| Compound | Space group | System | Method | Remark | Result |
|---|---|---|---|---|---|
| h-BN | P63/mmc | complex formed by an O-for-N substitution and a Si-for-B substitution (O_N–Si_B), at the measured lattice, charge -1, spin 1/2, about C1 symmetry, nucleus: B with 3 N at 1.43 to 1.46 Å, 2.98 Å from the atom with the most spin | DD-PBE0 on HSE06 geometries | this charge is never the stable one | isotropic hyperfine parameter a for ¹¹B 0.91 MHz; axial part b of the boron-11 hyperfine tensor (where A∥ = a + 2b) 2.05 MHz; C_Q(¹¹B) 3.64 MHz; net spin within the atom's Voronoi cell 0.048 electrons |
| Ga–O bond cleavage in Ga(OH)2(H2O)-OGa(OH)2(H2O) (Ga2O3 cluster model) by HO2⁻ in aqueous solution with the anion's O–O bond left intact | - | 1 M etchant, 3 more waters treated explicitly, bond from the metal to the incoming group forms first | ωB97M-V/SMD//B3LYP-D4 | this method missed its lab check; the change with temperature is unreliable; the metal has fewer neighbors than in many solids, so may react far more easily than its film; the metal may hold too few waters; ωB97M-V's barriers on metals are below measured ones; forms with a further bridge, which can be much lower, were left out | Gibbs free energy of activation ΔG‡ at 80 °C for the greatest climb from the reactants or any previously reached minimum 35.4 kJ mol⁻¹; common logarithm of the transition-state theory (TST) rate per bond per second in 1 molar etchant at 80 °C 7.6 |
| GaAlAs2:Zn (P-4m2, [Zn] = 3.4×10²⁰ cm⁻³, 3.12% of Al sites) | - | neutral dopants arranged periodically in an ordered alloy, fixed undoped r2SCAN cell, without spin-orbit interaction | TASK on r2SCAN geometries | not checked against measurements | Fermi velocity relative to that of the undoped band, corrected for supercell zone folding 0.96; unfolded-band spectral weight at k_F 88 %; Zn character of the band at the Fermi surface 2.5 %; host band weight on the substitution site before doping (at the Fermi surface) 0.2 % |
| HfSiO4 | I41/amd | Mn-for-Hf substitution (Mn_Hf), total magnetic moment 4 μB for q = +1 and 3 μB for q = 0 | DD-r2SCAN + one-dimensional multiphonon theory with HSE06 coupling | the spin is unsure; the carrier moves to other atoms on the way, and a lower barrier may exist; other routes probably dominate; such values missed their lab check badly, and real capture can be far faster | direct multiphonon hole capture cross-section at 300 K, charge state 0 3.1e-17 cm² |
| Si30B8O72 glass (a borosilicate with cation ratio B:Si = 4:15) | - | reaction B-O + HCl → B-Cl + H-O of one molecule with one B-O bond, at a representative 1.37 Å B–O bond, attacked B coordinated by 3 O, leaving O by 1 B and 1 Si, B–O–Si angle 131° | r2SCAN on r2SCAN+rVV10 geometries | the same calculation in r2SCAN+rVV10 missed its lab check on reaction energies; the glass is a bond-switching model | reaction energy ΔE referenced to the isolated molecule and the bare glass, negative if favorable 0.76 eV |
| HfZrO4 | Pc | complex formed by a C-for-O substitution and a F-for-O substitution (C_O–F_O), polar orthorhombic phase, Hf and Zr in alternate (001) planes, charge -2, spin 1/2, on the O site with 1 Hf and 2 Zr at a mean 2.11 Å and the O site with 2 Hf and 2 Zr at a mean 2.19 Å, about C1 symmetry, nucleus: O with 2 Hf at 2.13 to 2.18 Å and 2 Zr at 2.14 to 2.18 Å, 2.18 Å from the atom with the most spin | PBEsol on HSE06 geometries | - | isotropic part of the ¹⁷O hyperfine tensor -0.01 MHz; ¹⁷O anisotropic HFCC A_aniso (A∥ = A_iso + 2A_aniso) -5.82 MHz; e²qQ/h for ¹⁷O -0.83 MHz; net spin within the atom's Voronoi cell 0.075 electrons |
| In-Zn-O in the amorphous phase (In:Zn at. ratio 1:2) | - | O atom (bonded to 2 In and 2 Zn; 3.94 Å from the defect) at interstitial H (charge -1; as a hydroxyl; nearest metals Zn at 2.4 Å, Zn at 2.5 Å, In at 2.9 Å, Zn at 3.0 Å and In at 3.1 Å) | DFT (r2SCAN) | not checked against measurements; a learned potential made the glass; it may ionize in a larger cell; metals trap two of the electrons, and in HSE06 such forms are almost never as stable as charge +1; includes a lasting rearrangement of the glass; without the cell's charged background, about 0.2 eV higher per unit of positive charge; with the core hole its sign may differ | initial-state contribution to the O 1s binding energy shift from the average over O atoms in the defect-free film -0.26 eV; O 1s BE shift (initial state only, same atom, defective minus pristine) 0.05 eV |
| bixbyite In2O3 | Ia-3 | Ga on In's site next to Mo on In's site, in its lowest form at each charge | hybrid DFT (HSE06) | not checked against measurements | lower bound over defect orientations of the formation energy change per unit tensile biaxial strain in the (001) plane, charge +3, Fermi level at VBM 57 meV/%; upper bound over defect orientations of the formation energy change per unit tensile biaxial strain in the (001) plane, charge +3, Fermi level at VBM 69 meV/%; dE_f/dε for uniaxial stress ∥ [110] (ε > 0 in tension, q = +3, E_F = E_VBM, min. over orientations) -16 meV/%; upper limit over orientations of the formation energy vs. tensile strain slope, uniaxial stress along [110], charge +3, Fermi energy at the valence band edge 62 meV/% |
| (111) face of bare rhodium | - | ordered monolayer of the phosphonic acid C11H26NO3P (R-PO(OH)2 → RPO3H* + ½ H2, R = 11-aminoundecyl), surface density 4.02 molecules per nm², 1 in each cell | BEEF-vdW on rev-vdW-DF2 geometries | not checked against measurements | SAM formation energy per molecule vs the unfunctionalized surface and gas-phase precursor (negative if exothermic) -1.60 eV; substrate workfunction (WF) before SAM deposition 5.37 eV |
| In-Zn-O in the amorphous phase (In:Zn at. ratio 1:5) | - | Zn atom (bonded to 4 O at 1.98 to 2.19 Å), pristine structure from quench run 3 | r2SCAN with semicore states | such values missed their lab check; a learned potential made the glass | QCC C_Q for Zn-67 -18.8 MHz |
| ferroelectric Pca2_1 ZrO2(001) film sandwiched between Ti-terminated TiN(111) electrodes under short-circuit conditions | - | 8 cation planes thick, rock-salt TiN strained to fit the film, abrupt single-domain model, polarization counted from cubic fluorite, with 1/2 O removed and 1/2 F added for each outermost cation at its top interface, polarized toward the top interface, at the interface that the polarization points toward | r2SCAN+rVV10 | not checked against measurements; the film reconstructed here | interfacial Zr–Ti contact density (Zr in the film, Ti in the electrode) 25.0 per nm²; shortest distance from a film zirconium atom to an electrode titanium atom 2.89 Å; mean separation of film Zr and electrode Ti atoms in contact across the interface 3.26 Å |
| protolytic elimination of HCl from HfH2Cl2 + H2 to form HfH3Cl in the gas phase | - | - | collision-limit rate theory on ωB97M-V//ωB97X-D3(BJ) | this method missed its lab check on rates; no saddle was found, and the real rate may be far lower | upper bound on log10(k_∞/cm³ molecule⁻¹ s⁻¹) at 100 °C -37.0; upper bound on log10(k_∞/cm³ molecule⁻¹ s⁻¹) at 200 °C -30.9; upper bound on log10(k_∞/cm³ molecule⁻¹ s⁻¹) at 300 °C -26.9; upper bound on log10(k_∞/cm³ molecule⁻¹ s⁻¹) at 400 °C -24.1 |
| polar o-phase (Pca21) HfO2 (011) film with 8 layers of metal ions and vacuum on both sides | - | spontaneous polarization along c, positive termination takes up 1 OH⁻ and negative termination 1 H⁺, both per 37 Å² | one-shot HSE06 on r2SCAN+rVV10 orbitals and geometries | not checked against measurements; the bare film is only metastable; sensitive to the arrangement of H | shift in bulk-based ionization potential from the bare-slab value (averaged over both surfaces) 0.48 eV |
| gas-phase reaction Pt(C5H4CH3)(CH3)3 + HBr → Pt(CH3)3Br + C5H5CH3 | - | MeCpH: 1-methylcyclopentadiene | ωB97X-D3(BJ) | - | ΔS_r(T = 298 K, P = 1 bar) 50.5 J/(mol K); zero-point vibrational energy contribution to the heat of reaction 8.8 kJ mol⁻¹ |
| reaction Ir(EtCp)(cod)* → Ir(cyclo[C(CHCH3)CHCHCHCH])(cod)* + H* on Ir(211) | - | cod: 1,5-cyclooctadiene | optB88-vdW//rev-vdW-DF2 | this method puts whole depositions too far uphill; an adsorbate's ring lies on the surface, and has nearly left its metal | reaction energy at infinite separation of the adsorbed species -1.12 eV |
| alpha-Al2O3 | R-3c | complex formed by a Zn-for-Al substitution and an interstitial H atom (Zn_Al–H_i), total spin moment of 0 μB in the 0 charge state and 1 μB in the -1 charge state, with a metastable structure in the -1 charge state | DD-r2SCAN | one charge is never the lowest (negative U) | acceptor level (-/0) above E_v 7.93 eV; acceptor level (-/0) below E_c 2.22 eV |
| Ti(CH3)Cl3* → Ti(CH3)Cl2* + Cl* on the Al-terminated Al3Ti(110) surface | - | - | rev-vdW-DF2 | this method missed its lab check | barrier height from the adsorbed reactant to the transition state 0.56 eV; E_TS relative to the gas-phase reactant -1.69 eV |
| Si-I | - | complex formed by substitutional Au and substitutional Se (Au_Si–Se_Si), charge +1, spin 1, about C3v symmetry, nucleus: Si with 3 Si at 2.33 to 2.34 Å and 1 Au at 2.40 Å, 2.4 Å from the atom with the most spin, mean of 3 alike | PBEsol on HSE06 geometries | the ground state is unsure | net spin within the atom's Voronoi cell 0.211 electrons |
| wurtzite AlN | P63mc | Y on Al's site next to Zr on Al's site, charge 0, spin 1/2, about Cs symmetry, nucleus: Zr with 5 N at 2.05 to 2.72 Å, part of the defect and with the most spin | DD-PBE0 on HSE06 geometries | - | net spin within the atom's Voronoi cell 0.526 electrons |
| rearranged form of amorphous InGaZnO4 with OH, then modified (OH replaced by Br: 3.4 per nm²) | - | recoil ejection of Zn from the surface, kick along the outward normal to the Zn atom, which has 3 Zn-O and 1 Zn-Br bonds to the surface and lies 1.80 Å below the highest atom, 1.16 nm² cell at 0 K, one trajectory after a recoil of 13.34 eV | r2SCAN molecular dynamics | a learned potential made the glass | maximum restoring force on the Zn atom 4.14 eV/Å; Zn height change z − z_0 at the peak restoring force 1.14 Å; ejection angle from the surface normal as the Zn clears the surface 70 degrees; kinetic energy of the outgoing zinc atom transverse to the surface normal as it comes free 0.99 eV; E_kin of the slab at the instant the ejected Zn clears the surface 1.66 eV; maximum displacement magnitude among slab atoms when the Zn recoil has just cleared the surface 2.31 Å |
| elementary step Al(C2H5)3Cl* + NiCl* → Al(C2H5)2Cl* + Ni(C2H5)Cl* on Al-terminated NiAl(100) | - | - | rev-vdW-DF2 | the saddle is only one stage's, and another may be higher; DFT didn't follow the whole path | Al–C distance in the transition state, breaking bond 2.94 Å; C–Ni distance in the transition state, forming bond 2.11 Å; ν‡ (magnitude of the imaginary frequency, fixed slab) 43 cm-1; net charge on the adsorbate at the saddle point (Bader partitioning) -2.56 e; zero-point energy correction to the forward activation energy -0.03 eV |
| Pd on Ti's site in amorphous Ti42Si8N50 | - | mean over sites | DFT (r2SCAN) | not checked against measurements; a learned potential made the glass | substitutional formation energy referenced to bulk Pd and bulk Ti 2.59 eV |
| initially clean Al(100) with 3.1 Cl atoms added per nm² | - | recoil ejection of AlCl from the surface, kick along the outward normal to the group fragment of 1 Al and 1 Cl as a whole with ligands that it shared with its neighbours, which has 6 Al-Al and 1 Cl-Al bonds to the surface and whose Al lies 3.98 Å below the highest atom, 1.27 nm² cell at 0 K | RPBE on r2SCAN geometries | the same calculation in r2SCAN missed its lab check on differences between elements' cohesive energies | frozen-atom removal energy (to take neutral fragment of 1 Al and 1 Cl far away with every atom frozen) 2.38 eV |
| In-Ga-O in the amorphous phase (In:Ga at. ratio 3:1) | - | O atom (bonded to 4 In; 3.59 Å from the defect) at an O vacancy (charge +2; the missing O was bonded to 3 In and 1 Ga; nearest metals Ga at 2.0 Å, In at 2.3 Å, In at 2.7 Å, In at 2.8 Å and In at 3.1 Å) | DFT (r2SCAN) | not checked against measurements; a learned potential made the glass; without the cell's charged background, about 0.2 eV higher per unit of positive charge; with the core hole its sign may differ | initial-state contribution to the O 1s binding energy shift from the average over O atoms in the defect-free film 0.81 eV; O 1s BE shift (initial state only, same atom, defective minus pristine) 0.29 eV |